ScOsGe (P-62m), gap: HSE06, wavelength: 365, period: 100, width: 30, height: 150; PBEsol, with independent particles; film refractive index at 365 nm 3.33; Im(ñ) of the film at 365 nm 3.28
Au1 P1 Ra2 (Fm-3m, no. 225), temperature: 600, bands: hse06, carriers: electrons, doping: 19; phonons at Γ and the response to a field (r²SCAN+rVV10); AMSET input static dielectric constant ε0 27.9; effective polar-optical-phonon (POP) energy 24 meV
Al1 F4 N1 O2 (P2_1/c, no. 14); r²SCAN+rVV10; formation energy from the elements -2.19 eV/atom
ordered Ba0.5Sr1.5ScGaO5 (P-62c, no. 190); r2SCAN; volume 15.6 Å³ per atom
stannite Cu2CdSiTe4 (I-42m), temperature: 300, bands: hse06, carriers: holes, doping: 19; phonons at Γ and the response to a field (r²SCAN); AMSET input static dielectric constant ε0 12.7; effective polar-optical-phonon (POP) energy 19 meV
Ce1 S6 Ta3 (P6_322, no. 182); r2SCAN (remark: the magnetic order is undecided); site magnetic moment (max.) 1.01 μB; magnetisation μ0M 0.00 T
Al2 Ge1 Se1 (I-42d, no. 122), temperature: 300; r2SCAN; r2SCAN Boltzmann-transport lattice thermal conductivity κl along the best-conducting direction at room temperature 23.07 W/(m K); lattice contribution to the thermal conductivity at room temperature (directional average, single isotope per element, r2SCAN + BTE) 24.04 W/(m K); fractional four-phonon contribution to the inverse lifetime of heat-carrying phonons at room temperature from Boltzmann transport theory at the r2SCAN level 9.0 %; Λ50 at room temperature (phonon BTE, r2SCAN) 233.2 nm; phononic thermal conductivity κph parallel to the crystallographic a axis at room temperature from the BTE at the r2SCAN level 23.07 W/(m K); lattice thermal conductivity along the b axis at room temperature (BTE, r2SCAN) 23.07 W/(m K)
Br3 Cl4 Cs1 W3(0001) slab (R3, no. 146); r2SCAN; E_surf 0.07 J m⁻²
Al1 C2 N1 Si2 (Pmn2_1, no. 31); r2SCAN; crystallographic density Dx 3.23 g cm⁻³; cohesion energy 6.19 eV/atom
F8 H2 Mn5 (C2/m, no. 12); r²SCAN+U; site magnetic moment (max.) 4.26 μB; magnetisation μ0M 0.00 T; energy gain of the FM state over the most stable alternative spin configuration -52 meV per magnetic atom
LiIn2GaAs2Se2 (P-4m2); r²SCAN+rVV10; crystallographic density Dx 5.00 g cm⁻³; signed distance to the hull of all other phases (positive above) 15 meV/atom; cohesion energy 3.38 eV/atom
stannite-type Cu2ZnGeTe4; r²SCAN+rVV10; total magnetic moment per atom 0.00 Bohr magnetons per atom
Al2 Ga4 O9 (P-3c1, no. 165); HSE06; theoretical energy band gap 5.59 eV
As3 Ni3 Sr1 (Pm-3n, no. 223); r2SCAN; highest Γ-point phonon frequency without LO–TO splitting 322 cm-1; lowest optic-mode frequency ω_opt,min -126 cm-1
Pt1 S4 Sn1 (P2/c, no. 13); r²SCAN+rVV10; volume 21.5 Å³ per atom
In2 Sb3 Sn2 (R-3m, no. 166); rev-vdW-DF2; volume 29.2 Å³ per atom
ordered Sn0.125Ge0.75Si0.125 (I-42m, no. 121), gap: HSE06, wavelength: 365, period: 100, width: 30, height: 150; an index that was given by hand (remark: with an index that was given by hand); extinction ratio of the wire-grid polariser at a wavelength of 365 nm 65.7 dB; transmission of the wire grid at 365 nm 57 %; film refractive index at 365 nm 4.07; Im(ñ) of the film at 365 nm 2.50
Cu4 K1 S1 Te2(100) slab (P4/mmm, no. 123); PBEsol; E_surf 0.29 J m⁻²
LiLuTi2O6 (Pmc21), wavelength: 589; HSE06 with independent particles, at 589 nm; HSE06 refractive index at 589 nm (for photon energies below the direct gap) 2.17; refractive-index anisotropy Δn at 589 nm from the HSE06 electronic structure (when below the direct energy gap) 0.076
Al1 Cs1 Ge1 Sn4 (Fdd2, no. 43); r2SCAN; theoretical energy band gap 0.00 eV
Ac2 Ge2 O7 (P2_12_12_1, no. 19); HSE06; theoretical smallest direct band-gap energy Eg,dir 5.44 eV; theoretical Eg^SOC 5.35 eV
bismuth iron oxide (Cm, no. 8); r²SCAN+U; crystallographic density Dx 7.64 g cm⁻³; signed distance to the hull of all other phases (positive above) 6 meV/atom; vs observed: BiFeO3 (R3c): density 8.4 g/cm³
Al1 B3 Be1 O7 (P-43m, no. 215); HSE06; theoretical energy band gap 9.30 eV
Al1 Ir1 Ta1 (Cmcm, no. 63); Meep, on r²SCAN; dense L/S contrast of the mask 96.5 %; mask's best-focus shift between two pitches 5.2 nm
Sb1 Sc2 Te1 (P6_3/mmc, no. 194); r²SCAN+rVV10; formation energy from the elements -1.29 eV/atom
ordered Na0.5Li0.5N (Pnma, no. 62); r2SCAN; formation energy from the elements -0.23 eV/atom
F4 Ga1 Tb1(001) slab (Cm, no. 8); r2SCAN; E_surf 0.02 J m⁻²
C2 Lu1 Ta1(10-14) slab (R-3m, no. 166); r2SCAN; WF 3.94 eV
CrTiO3 (R3c); r2SCAN; volume 10.0 Å³ per atom
Mg3 O5 W1 (P-1, no. 2), spin-unpolarized; r²SCAN+U; volume 10.6 Å³ per atom
Al3 Be1 Zr2 (P6_3/mmc, no. 194); r2SCAN; formation energy from the elements -0.49 eV/atom
Al3 N5 Si1 Zn1 (P1, no. 1); r2SCAN; crystallographic density Dx 3.92 g cm⁻³; signed distance to the hull of all other phases (positive above) 29 meV/atom; cohesion energy 5.42 eV/atom